Computed values

Compound & Space group & System & Theory & Remark & Result \\
\hline
isolated neutral Li–Si atom pair & - & lowest state found, E(AB) − E(A) − E(B) & scalar-relativistic CCSD(T) & not checked against measurements & interatomic potential energy U(r) at r = 0.6 Å 90.75 eV; interatomic potential energy U(r) at r = 0.7 Å 54.95 eV; interatomic potential energy U(r) at r = 0.8 Å 34.92 eV; interatomic potential energy U(r) at r = 0.9 Å 23.31 eV; interatomic potential energy U(r) at r = 1 Å 16.24 eV; interatomic potential energy U(r) at r = 1.1 Å 11.65 eV \\
amorphous InGaZnO4 & - & Ga atom (bonded to 4 O; to 5 O without the defect; 2.09 Å from the defect) at an O vacancy holding two H (charge +2; as one H on metal and a hydroxyl; the missing O was bonded to 1 In and 2 Ga; nearest metals Ga at 1.9 Å, Ga at 2.1 Å, In at 2.3 Å, Zn at 2.9 Å and Zn at 3.1 Å) & DFT (r2SCAN) & such values missed their lab check; a learned potential made the glass; includes a lasting rearrangement of the glass & ⁷¹Ga quadrupolar coupling constant C_Q 20.1 MHz; electric field gradient asymmetry parameter 0.54 \\
free-standing (111) slab of polar orthorhombic (Pca21) Hf$_{0.5}$Zr$_{0.5}$O$_{2}$ with 8 cation layers & - & polar axis: c, ordering: alternate Hf and Zr planes, adsorbate loading per face: 4 H$_{2}$O per 45 Å² & r²SCAN+rVV10 & not checked against measurements; some molecules are loosely bound and turn easily; sensitive to the arrangement of H & vacuum level offset ΔE$_{vac}$ (positive polar face minus negative polar face) -4.34 eV; ionization energy shift with respect to the bare film (referenced to the bulk band edge, average of both faces) -0.60 eV \\
B1-phase Al$_{0.67}$Sc$_{0.33}$N with B occupying 2.08% of cation sites & - & relaxed lattice parameters and positions (zero stress), one Al$_{31}$Sc$_{16}$BN$_{48}$ SQS, no configurational averaging & r²SCAN+rVV10 & - & mean Bader charge on Al atoms 2.52 e; mean Bader charge on Sc atoms 1.89 e; mean Bader charge on B atoms 2.23 e; mean Bader charge on N atoms -2.31 e \\
dissociation of adsorbed cyclo[C(CHC)CHCCHCHCH] into cyclo[C(CHC)CCCHCHCH]* and H* on Ru(10-11) & - & - & RPBE//rev-vdW-DF2 & - & activation energy from the adsorbed reactant 0.65 eV \\
RhAl & No. 221 & Rh_Al-V_Al pair & DFT-PBEsol & the same calculation in r2SCAN missed its lab check on diffusion in compounds & defect formation energy (effective), E$_{f}$^eff, for the on-stoichiometry crystal at 300 °C 3.41 eV \\
α-cristobalite SiO$_{2}$(101) (4.9 single silanols/nm²) & - & ordered monolayer of the silanetriol C6H8O3Si (O-H* + R-Si(OH)3 → O-Si(OH)2R* + H2O, R = phenyl), molecules packed at 2.45 per nm², 1 to a cell & rev-vdW-DF2 & the silanes aren't cross-linked & average number of molecule–surface bonds 1 per molecule; adsorbate silicon to surface oxygen bond length 1.66 Å \\
the aqueous conversion of [GaCl2(OH)(H2O)2] (trigonal bipyramidal, singlet) to [GaCl2(OH)(H2O)] (tetrahedral, singlet) & - & balanced by liquid water & r²SCAN-D4/SMD//B3LYP-D4 with no outer waters & not checked against measurements & ΔG°(25 °C) -5.1 kJ mol⁻¹ \\
amorphous HfO$_{2}$ film surface carrying 6.7 fluorine atoms per nm² & - & reaction HfH3* + F* → Hf vacancy + HfH3F(g) at a top Hf atom (originally bonded to 5 F and 1 O), lateral cell area of 1.19 nm² & RPBE//r²SCAN+rVV10 & not checked against measurements; one patch of a glass that a learned potential made; the surface is metastable, as it has a lower form & energy change on desorption of the etch product 2.71 eV \\
monoclinic ZrO2 & P21/c & Os on Zr's site, net spin 1 μB at charge -3 and 0 μB at charge -4, in a metastable form at charge -3 & DFT (r2SCAN) & one charge is never the lowest (negative U); the host also self-traps holes; such barriers missed their lab check, and real ones can be far lower & classical hole capture barrier at charge -4 from the configuration coordinate diagram 2.16 eV; Marcus-theory energy barrier to hole capture, initial charge -4 2.02 eV \\
V_O with added Cl near the a-HfO$_{2}$/a-InGaZn$_{4}$O$_{7}$ interface & - & 0.6 Å from interface 1 on the amorphous InGaZn$_{4}$O$_{7}$ side & hybrid DFT (HSE06) & one site in one model; not checked against measurements & dissociation energy for release of a free Cl atom, defect charge q = +1 in both initial and final states 3.83 eV \\
HfO$_{2}$:(Lu,Nb) in the polar Pca2₁ phase, on 12.5% and 12.5% of cation sites respectively & - & zero stress, single Hf$_{24}$Lu$_{4}$Nb$_{4}$O$_{64}$ SQS, single domain, axis 1 ∥ long axis, axis 3 ∥ P (fluorite reference) & DFT-PBEsol & not checked against measurements & piezoelectric charge constant d33 -2.0 pm/V; piezoelectric charge constant d31 -3.9 pm/V; piezoelectric charge constant d32 -2.0 pm/V; piezoelectric charge constant d15 -3.4 pm/V; piezoelectric charge constant d24 9.1 pm/V; d$_{33}$,f of a substrate-clamped film along the c axis -3.79 pm/V \\
wurtzite ZnO & P63mc & F on O's site next to N on O's site, charge 0, Cs symmetry, local vibrational mode: the 3rd highest of 4, in a phonon gap & DFT (r2SCAN) & its lab check passed, but had no case like this & wave number within the harmonic approximation 282 cm^-1; harmonic frequency calculated in the 72-atom host supercell with one k-point 274 cm^-1 \\
gaseous V(OiPr)2 & - & name: diisopropoxovanadium & B2GP-PLYP-D3(BJ)//ωB97X-D3(BJ) & not checked against measurements & IE_v 6.98 eV; adiabatic ionisation potential (AIP) 6.78 eV \\
clean Ru(0001) vs. methylated amorphous SiO$_{2}$ as a proxy for SiOCH, with Si-CH$_{3}$ and OH densities of 2.8 and 1.4 nm⁻² & - & initial uptake of (2,4-dimethylpentadienyl)(ethylcyclopentadienyl)ruthenium after the inhibitor (dimethylamino)trimethylsilane (100 Pa; a full layer wherever it stays), precursor pressure of 10 Pa & transition-state theory on rev-vdW-DF2//r²SCAN+rVV10 (no better than guessing on published processes) & this method missed its lab check on sticking probabilities; first steps on ideal surfaces, not a film's selectivity; one patch of a glass that a learned potential made; the slab may have a lower form; this approach missed its lab check on selectivity; uptake on Ru(0001) may be too high; uptake on SiOCH is rough & log10 of the Ru(0001)/SiOCH uptake rate ratio at 150 °C 9.8; log10 of the Ru(0001)/SiOCH uptake rate ratio at 250 °C 7.2; log10 of the Ru(0001)/SiOCH uptake rate ratio at 350 °C 6.0 \\
amorphous mixed oxide of indium, gallium and zinc in the atomic proportions 2:2:1 & - & O atom (bonded to 1 In and 2 Zn at 1.94 to 2.04 Å), sample 8, generated by quenching, no defect introduced & r²SCAN with semicore states & such values missed their lab check; a learned potential made the glass & ¹⁷O quadrupolar coupling constant C_Q 4.72 MHz \\
clean Si(111)-2×2 with adatoms & - & band of the bend of SiH bonded to four Si (2 modes per cell) at the reacting site after the step PH3(g) → PH2* + H* (at an adatom and the nearest rest atom (bare Si and bare Si)), lateral cell size 1.5 nm² & rev-vdW-DF2 & not checked against measurements; the product may have lower forms & I$_{IR}$ per cell (E ⊥ surface) 0.0 km/mol \\
RhCl(PF3)2 + BH3 → RhH(PF3)2 + BH2Cl (gas-phase ligand exchange) & - & - & PBE0-D3(BJ)//ωB97X-D3(BJ) & not checked against measurements & reaction enthalpy ΔH$_{r}$ (298 K) -6.8 kJ mol⁻¹ \\
diamond-cubic Ge & No. 227 & $\mathrm{Hg_{Ge}}$, at the measured lattice, charge -2, atom: Ge with 3 Ge at 2.42 to 2.43 Å and 1 Hg at 2.50 Å, 2.5 Å from the defect & PBEsol ΔSCF on r²SCAN geometries & such values missed their lab check; one k-point can split like atoms by about 0.3 eV & ΔE$_{B}$(Ge 2p) relative to the perfect crystal -0.85 eV \\
gaseous FeOCl⁺ & - & quintet, cation of: chlorooxoiron & r²SCAN-D4//ωB97X-D3(BJ) & - & relative electronic energy of the septet state (quintet = 0) 0.80 eV \\
amorphous mixed oxide of indium, gallium and zinc in the atomic proportions 5:1:6 & - & O atom (bonded to 2 In and 2 Zn; 2.82 Å from the defect) at an O vacancy holding one H (charge +1; as H on metal; the missing O was bonded to 1 In, 1 Ga and 2 Zn; nearest metals Ga at 1.8 Å, Zn at 2.0 Å, In at 2.1 Å, Zn at 2.7 Å and Zn at 3.0 Å) & HSE06 on r²SCAN geometries & such values missed their lab check; a learned potential made the glass & ¹⁷O quadrupolar coupling constant C_Q 2.72 MHz \\
Langmuir–Hinshelwood reaction of Ta(CH$_{3}$O)(NH)* with H* yielding Ta(NH)* and CH$_{3}$OH* on N-terminated epsilon-TaN(10-11) & - & - & optB88-vdW//rev-vdW-DF2 & this method puts whole depositions too far uphill & reaction energy at infinite separation of the adsorbed species 1.98 eV \\
the aqueous cleavage of the Si-Si bond of Si(SiH3)2(OH)-SiH3 (a cluster model of silicon) by water & - & 2 further explicit waters, in pure water, direct path with no adduct & ωB97M-V/SMD//B3LYP-D4 & this method missed its lab check & gas-phase electronic energy component of the Gibbs free energy of activation at 25 °C 147.7 kJ mol⁻¹; continuum solvation term of the activation Gibbs energy ΔG‡ at 25 °C -77.4 kJ mol⁻¹; zero-point correction to the Gibbs free energy barrier at 25 °C 1.6 kJ mol⁻¹; thermal enthalpy term in the activation free energy at 25 °C -5.6 kJ mol⁻¹; entropy term (-TΔS) of the free energy barrier at 25 °C 53.2 kJ mol⁻¹ \\
missing oxygen atom in amorphous In-Ga oxide with an In-to-Ga atomic ratio of 1:1 & - & mean of the values at the individual sites & HSE06 (relaxed in HSE06) & a learned potential made the glass; not checked against measurements; the RPA puts such levels lower in energy; some of its traps are shallow in r2SCAN, and may ionise in a larger cell & (+2/0) level's depth below the conduction band minimum -0.22 eV; E$_{CBM}$ − ε(+2/0), with any energy-lowering hop made in each charge state -0.29 eV; E$_{CBM}$ − E(+2/0) with both charge states at the same site 0.06 eV \\
c-BP & - & $\mathrm{Ta_{B}}$, defect conc. 1E20/cm³, zero charge, 2 unpaired e⁻ & PBEsol (partly with r²SCAN force constants) + T-matrix and Boltzmann transport & the same calculation in r2SCAN missed its lab check; leaves out scattering by the defect's spin or reorientation; from a small supercell, whose images affect the defect strongly & average defect scattering rate of 1.5 THz phonons from the force-constant difference alone 0.27 ns⁻¹; average defect scattering rate of 2 THz phonons from the force-constant difference alone 0.90 ns⁻¹; average defect scattering rate of 3 THz phonons from the force-constant difference alone 5.6 ns⁻¹; average defect scattering rate of 4 THz phonons from the force-constant difference alone 34 ns⁻¹; average defect scattering rate of 6 THz phonons from the force-constant difference alone 220 ns⁻¹; average defect scattering rate of 8 THz phonons from the force-constant difference alone 180 ns⁻¹ \\
β-Si$_{3}$N$_{4}$ & - & ($\mathrm{B_{Si}}$–$\mathrm{P_{Si}}$) defect complex, ground-state configuration in each charge state & hybrid DFT (HSE06) & the pair may not be bound; its two charges lie on unlike sites or axes; not checked against measurements & ε(0/-2) − E$_{VBM}$ at ΔV/V = -1.5% (hydrostatic) 4.489 eV; ε(0/-2) − E$_{VBM}$ at ΔV/V = +1.5% (hydrostatic) 4.355 eV; ε(0/-2) − E$_{VBM}$ at -2% biaxial (001) strain 4.636 eV; ε(0/-2) − E$_{VBM}$ at +2% biaxial (001) strain 4.154 eV; CTL (0/-2) from the valence band edge at -1% strain, [100] uniaxial loading, most favourable orientation 4.450 eV; CTL (0/-2) from the valence band edge at +1% strain, [100] uniaxial loading, most favourable orientation 4.375 eV \\
short-circuited capacitor of tetragonal P4mm KNbO$_{3}$(001) with Rh-terminated RhAl(001) electrodes & - & KO-terminated film of 17 cation planes, RhAl electrodes (CsCl structure) coherently strained to the film, sharp interfaces, monodomain & LDA on r²SCAN+rVV10 geometries & the same calculation in HSE06 missed its lab check; the electrode is strained by up to 5.6%; carriers spilled into the film in r2SCAN+rVV10, so barriers and fields reflect a pinned band edge, not the interface & electron barrier Φ$_{e}$ at the interface with negative bound polarization charge 0.66 eV; E$_{C}$ − E$_{F}$ at the interface that the polarisation points towards -0.12 eV; p-type Schottky barrier with polarisation pointing away from the interface 0.86 eV; hole Schottky barrier height with polarization pointing toward the interface 1.63 eV \\
pristine Mo(110) & - & reaction SiMe3(NHSiMe3) → C6H18NSi2* + H* (by C-H scission; SiMe3(NHSiMe3) = hexamethyldisilazane), lateral cell area: 1.12 nm² & RPBE//r²SCAN+rVV10 & not checked against measurements & energy of the adsorbed products relative to the separated reactants, with surface annealing 0.19 eV \\
Mo((CH3)3CN)2 adsorbed on Si-terminated hexagonal MoSi2(10-11) & - & - & r²SCAN+rVV10//rev-vdW-DF2 & the same calculation in rev-vdW-DF2 missed its lab check & E$_{f}$ (vs. Mo(s), CH$_{4}$(g), NH$_{3}$(g), H$_{2}$(g)) 4.84 eV \\
clean TiN(100) & - & reaction MoO2Cl2 → MoO2Cl* + Cl* at a full inhibitor layer of thiophene (bound by thiophene → C4H3S* + ½ H2; 3.9 per nm²), less one molecule per cell,, lateral cell area: 1.78 nm² & r²SCAN+rVV10 & the inhibitors move aside, over an unknown barrier & q$_{Bader}$ of the reacting Mo atom at the transition state 1.90 e; q$_{Bader}$ of the reacting Cl atom at the transition state -0.63 e \\
V_O in a TaC(001)/m-HfO$_{2}$(001)/TaC(001) stack & - & interface #2, 4.7 Å from the electrode's outermost atomic layer, in the monoclinic phase of HfO$_{2}$, CN = 3 (Hf), 7.5×10¹³/cm² & DFT (r2SCAN) & one site in one model; not checked against measurements & E$_{f}$ at the electrode's E$_{F}$ (O$_{2}$ molecule reference) 6.00 eV; reaction energy for O scavenging from this site by the electrode, interstitial incorporation in its interior (negative = exothermic) 7.21 eV; reaction energy for O scavenging from this site by an existing C vacancy in the electrode (negative = exothermic) 3.17 eV; energy to move O from this site to the nearer interface (negative if favorable) 1.11 eV \\
third transition state in the aqueous cleavage of the Si-O bond of SiF3-OAs(OH)2 (a cluster model of arsenic-doped oxide) by H3PO4 & - & 3 further explicit waters, etchant at 1 mol/L, associative path; at this point: H transfer & B3LYP-D4/C-PCM & a structure keeps a stray imaginary mode & Si-O bond distance (bond to the leaving group) 1.832 Å; absolute value of the imaginary frequency 583 cm^-1 \\